DFT results

Ca₃InN₃ [#63]
functional: GGA-PBEsol
Debye temperature (elastic): 442.1 K